DFT (PBEsol) run on orthorhombic LaMnSi2 (Cmcm, #63) finished: density ρ = 5.78 g/cm3, N(EF) = 0.40 per eV per atom
DFT (r2SCAN) run on rhombohedral InTaO3 (R3, #146) finished: density ρ = 7.67 g/cm3, signed distance to the hull of all other phases (positive above) = 49 meV atom⁻¹, cohesive energy of the solid = 6.22 eV atom⁻¹
DFT (r2SCAN) run on monoclinic Sr2GeS4 (P2_1, #4) finished: density ρ = 3.30 g/cm3, signed distance to the hull of all other phases (positive above) = 42 meV atom⁻¹, cohesive energy of the solid = 4.35 eV atom⁻¹ [experiment: Sr2GeS4 (monoclinic, P21/m): density = 3.56 g/cm³ (calculated from X-ray cell)]
r²SCAN+rVV10 run on Cs2NaUBr6 (Fm-3m) finished: density ρ = 4.49 g/cm3, signed distance to the hull of all other phases (positive above) = 10 meV atom⁻¹, cohesive energy of the solid = 3.67 eV atom⁻¹
r²SCAN+rVV10 run on rhombohedral ordered InBr0.25Cl0.75 (R3, #146) finished: density ρ = 4.54 g/cm3, cohesive energy of the solid = 2.91 eV atom⁻¹
DFT (r2SCAN) run on rhombohedral SrCaHf2O6 (R3, #146) finished: density ρ = 7.21 g/cm3, signed distance to the hull of all other phases (positive above) = 21 meV atom⁻¹, cohesive energy of the solid = 7.00 eV atom⁻¹
r²SCAN+rVV10 run on tetragonal CsBC2N4 (I-42d, #122) finished: density ρ = 2.63 g/cm3, cohesive energy of the solid = 5.62 eV atom⁻¹
r²SCAN+rVV10 run on KCaOs4P4 (Cmmm) finished: density ρ = 8.95 g/cm3, signed distance to the hull of all other phases (positive above) = 62 meV atom⁻¹, cohesive energy of the solid = 5.70 eV atom⁻¹, N(EF) = 0.35 per eV per atom
r²SCAN+rVV10 run on tetragonal ThFe2P2 (I4/mmm, #139) finished: density ρ = 8.90 g/cm3, signed distance to the hull of all other phases (positive above) = 29 meV atom⁻¹, cohesive energy of the solid = 5.54 eV atom⁻¹, N(EF) = 0.39 per eV per atom
DFT (r2SCAN) run on monoclinic Rb2LiInF6 (C2/c, #15) finished: density ρ = 3.47 g/cm3, signed distance to the hull of all other phases (positive above) = 62 meV atom⁻¹, cohesive energy of the solid = 4.04 eV atom⁻¹
r²SCAN+U run on monoclinic MgFeO2 (C2/m, #12) finished: density ρ = 4.72 g/cm3
DFT (r2SCAN) run on NaCaMn2O4 (C2/m) finished: density ρ = 4.31 g/cm3, signed distance to the hull of all other phases (positive above) = 69 meV atom⁻¹, cohesive energy of the solid = 4.87 eV atom⁻¹, N(EF) = 0.03 per eV per atom